compound  symmetry  case  method  remark  defect formation enthalpy ΔH_f [eV]
Se8SnTaZr2  -  Sn_{Se}⁰ defect (site 7 of 8) in a sheet, relative to the pure elements, supercell of 36 atoms  r2SCAN+SOC  doubtful: it includes the strain energy of another functional's geometry  1.3
AgKSe  No. 129  V_{K}⁰ defect, relative to the pure elements, supercell of 24 atoms  optB88-vdW  doubtful: it includes the strain energy of another functional's geometry  2.4
AsSb2Te3Y6  No. 2  V_{Y}⁰ defect (next to 3 Sb and 3 Te), relative to the pure elements, supercell of 36 atoms  r2SCAN+SOC  doubtful: it includes the strain energy of another functional's geometry  1.9
Ti2MoSi2  P4/mbm  neutral Mo vacancy, 40-atom cell, from the pure elements  r2SCAN  -  2.9
CHfSZr  No. 164  S_{C}⁰ defect (next to 6 Zr), relative to the pure elements, supercell of 32 atoms  r2SCAN+D3(BJ)+SOC  -  0.2
N6NbTi3Zr2  No. 156  Nb_{Zr}⁰ defect (site 2 of 2), relative to the pure elements, supercell of 48 atoms  r2SCAN+D3(BJ)-ATM  -  1.3
BMg2Pt6  No. 123  V_{Pt}⁰ defect (14-fold site), relative to the pure elements, supercell of 36 atoms  SevenNet-0 (machine-learned potential)  -  0.6
NpB6  P4/mmm  neutral B vacancy (site 1 of 2), 28-atom cell, B-rich  r2SCAN  doubtful: it includes the strain energy of another functional's geometry  3.2
N5Ta3W2  No. 38  V_{N}⁰ defect (site 1 of 5), relative to the pure elements, supercell of 50 atoms  SOGGA  doubtful: it includes the strain energy of another functional's geometry  2.6
ordered Ga0.375Al0.625P  No. 160  Al_{P}⁰ defect (site 7 of 8), relative to the pure elements, supercell of 48 atoms  HSE06  doubtful: it includes the strain energy of another functional's geometry  4.6
H4KMgRb  No. 107  K_{i}⁰ defect, relative to the pure elements, supercell of 63 atoms  HSE06  doubtful: it includes the strain energy of another functional's geometry  3.3
In3Mg2S8V  No. 166  Mg_{In}⁰ defect, relative to the pure elements, supercell of 28 atoms  SevenNet-0 (machine-learned potential)  -  -1.4
MgS3Te2Zn4  No. 8  Cu_{i}⁰ defect, relative to the pure elements, supercell of 30 atoms  HSE06  doubtful: it includes the strain energy of another functional's geometry  2.0
AuCa3Ge2In3  No. 157  B_{i}⁰ defect, relative to the pure elements, supercell of 27 atoms  SCAN+rVV10  doubtful: it includes the strain energy of another functional's geometry  3.0
La2Ni2Ga  Cmmm  neutral Ni vacancy, 30-atom cell, from the pure elements  HSE06  doubtful: it includes the strain energy of another functional's geometry  0.5
CoIn3Pd12  No. 123  V_{Pd}⁰ defect (site 3 of 5), relative to the pure elements, supercell of 32 atoms  PBEsol  -  1.3
ordered InCl0.25I0.75  No. 65  V_{In}⁰ defect (next to 2 Cl and 4 I), relative to the pure elements, supercell of 32 atoms  PBEsol  doubtful: the cell's symmetry or starting geometry may have kept it from a lower structure  0.3
Ge4LaSr  No. 119  Sr_{La}⁰ defect, relative to the pure elements, supercell of 30 atoms  PBEsol  -  0.6
Al3PtSi2Y3  No. 189  V_{Y}⁰ defect, relative to the pure elements, supercell of 27 atoms  r2SCAN  -  2.8
HgPb3Sn2Te6  No. 6  H_{i}⁰ defect, relative to the pure elements, supercell of 24 atoms  HSE06  doubtful: it includes the strain energy of another functional's geometry  1.4
ordered Ba0.5Sr0.5Zn  No. 160  V_{Ba}⁰ defect, relative to the pure elements, supercell of 28 atoms  PET-OMat-S (machine-learned potential)  -  0.9
MgNZr2  No. 160  V_{N}⁰ defect, relative to the pure elements, supercell of 28 atoms  r2SCAN+rVV10  -  4.5
Ag2SnAsSe4  P1  neutral Se vacancy (next to 3 Ag, 1 As and 2 Sn), 32-atom cell, from the pure elements  HSE06  doubtful: it includes the strain energy of another functional's geometry  0.2
Li2O6PdTe  No. 146  V_{O}⁰ defect (site 1 of 2), relative to the pure elements, supercell of 40 atoms  PBEsol  -  2.3